r2SCAN meta-GGA run on GaN, Mn_Ga–B_Ga complex, charge +1, C1 symmetry, local vibrational mode: the 9th highest of 10, in a phonon gap (remark: its lab check passed, but had no case like this) finished: ¹¹B→¹⁰B isotope shift of the harmonic frequency for the defect's B atom = 3.5 cm^-1, Δω_harm (¹⁴N → ¹⁵N at an N site 1.67 Å from the defect B) = -5.6 cm^-1
r2SCAN meta-GGA run on zinc-blende SiGe (#216), F_i–Sb_Si complex, an ordered alloy, charge 0, Cs symmetry, local vibrational mode: the highest of 5 found about its light atoms, mostly of atoms other than the defect's F (remark: the defect has a further local mode, which wasn't calculated) finished: change in harmonic wavenumber when one silicon-28 atom 1.84 Å from the defect's fluorine is replaced by silicon-30 = -5.4 cm^-1
r2SCAN meta-GGA run on InP, O_P–N_P complex, charge +1, Cs symmetry, local vibrational mode: the highest of 6, mainly a stretch of In-N (remark: the structure may be metastable in r2SCAN) finished: harmonic ¹⁴N → ¹⁵N isotope shift for the defect N atom = -15.5 cm^-1
r2SCAN meta-GGA run on ferroelectric orthorhombic HfO2, Ti_Hf–N_O complex, charge +1, at a 3-fold site of O, C1 symmetry, local vibrational mode: the only one, mainly a stretch of O-N (remark: its lab check passed, but had no case like this; may lie within the host's longitudinal optical band) finished: harmonic ¹⁴N → ¹⁵N isotope shift for the defect N atom = -13.3 cm^-1, ¹⁶O → ¹⁸O isotope shift of the harmonic frequency for an O atom 1.51 Å from the defect N atom = -15.1 cm^-1
r2SCAN meta-GGA run on baddeleyite (ZrO2), F_i–Si_Zr complex, charge -1, C1 symmetry, local vibrational mode: the 3rd highest of 4 (remark: its lab check passed, but had no case like this) finished: change in harmonic wavenumber when the defect's silicon-28 atom is replaced by silicon-30 = -7.4 cm^-1, ¹⁶O → ¹⁸O isotope shift of the harmonic frequency for an O atom 1.60 Å from the defect Si atom = -23.5 cm^-1
r2SCAN meta-GGA run on 4H-SiC, B_Si–B_Si complex, 4H polytype, charge 0, C1 symmetry, local vibrational mode: the 3rd highest of 4, mostly of atoms other than the defect's B and B, in a phonon gap (remark: its lab check passed, but had no case like this) finished: harmonic isotope shift for ¹¹B → ¹⁰B at both B atoms of the defect = 1.1 cm^-1
r2SCAN meta-GGA run on diamond-cubic Ge (Fd-3m), N on Ge's site next to N on Ge's site, at the measured lattice, charge 0, D3d symmetry, local vibrational mode: the 2nd highest of 3, shared by the defect's N and N, 2-fold degenerate (remark: a nearby empty level may soften the modes too much; the cell may be too small) finished: Δω_harm (¹⁴N → ¹⁵N at both defect N sites) = -17.5 cm^-1
r2SCAN meta-GGA run on α-quartz GeO2 (#152), Y_Ge–Si_Ge complex, charge -1, C1 symmetry, local vibrational mode: the 3rd highest of 7, in a phonon gap (remark: its lab check passed, but had no case like this; the structure may be metastable in r2SCAN) finished: change in harmonic wavenumber when the defect's silicon-28 atom is replaced by silicon-30 = -3.8 cm^-1, ¹⁶O → ¹⁸O isotope shift of the harmonic frequency for an O atom 1.65 Å from the defect Si atom = -13.4 cm^-1
r2SCAN meta-GGA run on AlAs, O_As–C_As complex, charge 0, Cs symmetry, local vibrational mode: the 4th highest of 12 found about its light atoms (remark: further local modes may be missing) finished: isotopic shift in harmonic frequency when the defect's ¹⁶O is replaced by ¹⁸O = -19.2 cm^-1
r2SCAN meta-GGA run on MgO, Li_Mg–B_Mg complex, charge 0, Cs symmetry, local vibrational mode: the 2nd highest of 4 (remark: its lab check passed, but had no case like this) finished: ¹¹B→¹⁰B isotope shift of the harmonic frequency for the defect's B atom = 38.6 cm^-1
r2SCAN meta-GGA run on AlN, Ca_Al–C_N complex, charge +4, C1 symmetry, local vibrational mode: the only one, mainly a stretch of N-C finished: harmonic isotopic shift Δν relative to ¹²C on ¹³C labeling of the defect's C atom = -48.4 cm^-1, Δω_harm (¹⁴N → ¹⁵N at an N site 1.17 Å from the defect C) = -30.4 cm^-1
r2SCAN meta-GGA run on GaP, Si_Ga–Si_Ga complex, charge 0, Cs symmetry, local vibrational mode: the 2nd highest of 6 (remark: the structure may be metastable in r2SCAN) finished: isotopic shift of the harmonic frequency on replacing both ²⁸Si atoms of the defect with ³⁰Si = -9.1 cm^-1
r2SCAN meta-GGA run on bixbyite In2O3 (#206), V_In–Si_In complex, charge -2, C1 symmetry, local vibrational mode: the 4th highest of 4 (remark: its lab check passed, but had no case like this) finished: change in harmonic wavenumber when the defect's silicon-28 atom is replaced by silicon-30 = -5.8 cm^-1
r2SCAN meta-GGA run on bixbyite Sc2O3, V_Sc–Al_Sc complex, charge 0, C1 symmetry, local vibrational mode: the highest of 2 found about its light atoms, mainly a stretch of O-O (remark: its lab check passed, but had no case like this) finished: isotopic shift in harmonic frequency when the defect's ¹⁶O is replaced by ¹⁸O = -32.5 cm^-1, harmonic ¹⁶O → ¹⁸O isotope shift for an O atom 1.33 Å from the defect O atom = -32.3 cm^-1